Calculated properties

We ran LDA on r²SCAN+rVV10 geometries on Ta substituting for Al at the 180° domain wall on (10$\bar{1}$0) in wurtzite AlN (IDB* boundary (zigzag), defect carrying charge +2, sheet density of one defect per 185 Å², wall translated with a flat profile) (remark: not checked against measurements) and found that its domain-wall motion barrier without the defect, for the same wall area is 5.791 eV.
When the adsorbed product of the step O-H* + Si(OEt)4 → O-Si(OEt)3* + EtOH on SiO$_{2}$ (amorphous, 4.1 surface OH per nm²) (at a coverage of 0.69/nm²) is calculated with r²SCAN on r²SCAN+rVV10 geometries (remark: one small patch, and a learned potential made the glass; the surface is metastable, as it has a lower form; the product may have lower forms), the E$_{vac}$(with adsorbate) − E$_{vac}$(without adsorbate) is -0.32 eV.
We ran PBE0-D3(BJ) on the gas-phase reaction Co(iPr-amd)2 → Co(iPr-amd)(CH3) + CH3CH(CH3)NCNCH(CH3)CH3 (iPr-amd: N,N'-diisopropylacetamidinate) (remark: a bond opens before this saddle, over an unknown barrier) and found that its magnitude of the imaginary frequency at the transition state is 404 1/cm, its d$_{TS}$(C–C) of the breaking bond is 2.218 angstrom, its Co-N separation at the saddle point for the dissociating bond is 3.621 angstrom and its d(Co–C) at the transition state for the incipient bond is 2.128 angstrom.
When Sm-doped polar orthorhombic ZrO$_{2}$ (Pca2₁) with Sm on 6.25% of cation sites and charge-compensating vacancies on 1.56% of O sites (stress-free cell, one SQS of composition Zr$_{30}$Sm$_{2}$O$_{63}$, uniform +P to -P reversal, polar ↔ spacer layers) is calculated with DFT (LDA) (remark: the same calculation in r2SCAN+rVV10 missed its lab check; real films switch at far lower fields), the intrinsic coercive field from the maximum slope of the switching path, forward is 7.7 MV/cm and the E$_{c}$,int from the path's maximum slope, backward direction is 6.0 MV/cm.
When a substrate-free Hf$_{0.5}$Zr$_{0.5}$O$_{2}$ film with a thickness of 6 cation layers, cut parallel to the (001) plane of the polar Pca21 crystal (polar axis c, Hf and Zr in alternate planes, at +3% biaxial strain, with 1 × (OH⁻ added on the positive face and H⁺ added on the negative face) per 28 Å² cell) is calculated with r²SCAN+rVV10 (remark: the same calculation in HSE06 missed its lab check; sensitive to the arrangement of H; the k-mesh can miss a band edge), the ionisation potential from the bulk valence band maximum at the positively polarised face is 6.92 eV and the bulk-referenced ionization potential of the negatively polarized surface is 6.21 eV.
When an O atom (bonded to 3 Ga; 2.38 Å from the defect) at an O vacancy holding two H (charge 0; as two H on metals; the missing O was bonded to 3 Ga; nearest metals Ga at 1.6 Å, Ga at 1.8 Å, Ga at 2.7 Å, Ga at 2.8 Å and Ga at 3.4 Å) in amorphous Ga$_{2}$O$_{3}$ is calculated with HSE06 on r²SCAN geometries (remark: such values missed their lab check; a learned potential made the glass), the oxygen-17 quadrupolar coupling C_Q is 6.09 MHz.
We ran r²SCAN on HSE06 geometries on Ru at an interstitial site in diamond cubic silicon (Fd$\bar{3}$m) (charge +1, spin 1/2, about D2d symmetry, nucleus: Ru with 10 Si at 2.44 to 2.77 Å, part of the defect and with the most spin) (remark: not checked against measurements) and found that its e²Qq/h for ¹⁰¹Ru is -61.4 MHz.
We ran r²SCAN-D4//ωB97X-D3(BJ) on the gas-phase dissociative ionization e⁻ + BMe(NMe2)2 → B(NMe2)2⁺ + CH3 + 2 e⁻ (remark: not checked against measurements) and found that its thermochemical threshold E$_{th}$(0 K) is 9.00 eV.
When the aqueous-phase reaction of Si(OH)$_{3}$-OH with HF and H$_{3}$O⁺ that breaks the Si–O bond (3 extra explicit H2O, [preassociated etchant] = 1 M, associative mechanism) is calculated with DLPNO-CCSD(T)/CBS//B3LYP-D4 plus ωB97M-V/SMD solvation (remark: this method missed its lab check; the change with temperature is unreliable), the log10 of the reaction rate per bond in 1/s from the Eyring equation at 80 °C with the preassociated etchant complex at 1 M is 1.3.
We ran r²SCAN+rVV10 on hydroxylated wz-ZnO(0001) with a bridging OH density of 5.6 nm⁻², after 0.9 nm⁻² of the OH were replaced by F (in-plane supercell area: 1.08 nm2) (remark: the polar slab has an unscreened field) and found that its q_F from Bader charge analysis, averaged over added F with 3 Zn in the first coordination shell is -0.80 e and its mean length of the F-Zn bonds formed by added F with Zn coordination number 3 is 2.169 angstrom.
When an ordered monolayer of the thiol C12H23F3S (R-SH → RS* + ½ H2, R = 12,12,12-trifluorododecyl) on clean Cu(111) (packing density 3.04 molecules/nm², 1 per supercell) is calculated with optB88-vdW on rev-vdW-DF2 geometries (remark: not checked against measurements; noisy by about 0.05 eV), the work function of the unfunctionalized surface is 5.06 eV.
We ran scalar-relativistic r²SCAN on a single gas-phase pair of neutral Cs and Lu atoms (most stable electronic state found) and found that its excitation energy from the lowest to the next electron configuration found at 1.4 Å is 0.15 eV, its excitation energy from the lowest to the next electron configuration found at 1.5 Å is 0.36 eV, its excitation energy from the lowest to the next electron configuration found at 1.6 Å is 0.13 eV, its excitation energy from the lowest to the next electron configuration found at 1.8 Å is 0.01 eV, its excitation energy from the lowest to the next electron configuration found at 2 Å is 0.18 eV and its excitation energy from the lowest to the next electron configuration found at 2.2 Å is 0.38 eV.
We ran TASK on O_i near the interfaces of HfO$_{2}$ with a SiO$_{2}$ interlayer on Si(001) (1.4 Å into the amorphous SiO2 from interface 1, the upper (001) face of Si against SiO2, bonded to 2 Si at charge 0) (remark: one site in one model; shallow levels aren't counted; the defect moves or rebonds away from this site) and found that its stable charge q for E$_{V}$ ≤ E$_{F}$ ≤ E$_{C}$ of Si is 0.00 e.
We ran ωB97X-D3(BJ) on gaseous InHEt⁻ (singlet, anion of: ethylhydridoindium) and found that its Hirshfeld partial charge on indium is -0.25 e, its Hirshfeld partial charge on the terminal hydrogen bound to the central indium is -0.29 e and its net Hirshfeld charge on the Et ligand is -0.46 e.
We ran DFT-PBEsol on tetragonal (P42/nmc) HfO2 with Ca on 6.25% of the cation sites and compensating vacancies on 3.12% of the O sites (clamped to the polar phase's (001) plane at +2% biaxial strain, in its own lowest orientation, one quasi-random Hf30Ca2O62 cell) (remark: the same calculation in r2SCAN+rVV10 missed its lab check; the tetragonal cell is distorted, and is tetragonal only on average) and found that its one third of the trace of the static dielectric tensor at fixed strain is 32.9, its clamped out-of-plane static dielectric constant with the c axis lying in the film plane is 40.4, its lowest eigenvalue of the clamped static dielectric tensor is 24.1, its middle eigenvalue of the static dielectric tensor at fixed strain is 31.7 and its highest principal static k value at fixed strain is 43.0.
When H in place of O at the 180° domain wall on (100) in polar orthorhombic (Pca21) HfO2 (with the tetragonal pattern reversed and the polar layers in register, charge +1, defect at (0.25, 0.75, 0.25) of the non-polar parent's cell, 3-fold O site, one defect per 51 Å² of wall) is calculated with PBEsol on r²SCAN+rVV10 geometries (remark: not checked against measurements; uncorrected for its images' field, which can attract the wall), the absolute energy difference between the two domains is 0.002 eV.